Computed values

Crystal; Symmetry; Functional; Atomic volume [Å³/atom]
BiCuInSe4; P-3m1; r2SCAN+rVV10; 26.7
ZnSi2O5; Pc; DFT-r2SCAN; 13.4
CrO(PO4); P42/mbc; r2SCAN+U; 12.3
ordered Sr0.5Ca3.5V3O7; R-3; r2SCAN+U; 12.2
MoFe2Ga4; I4/mmm; DFT-r2SCAN; 15.4
Nb3P4; Cm; r2SCAN+rVV10; 15.9
Li2AgF6; P-1; DFT-r2SCAN; 12.7
ZrCoPd2; P3m1; DFT-r2SCAN; 15.0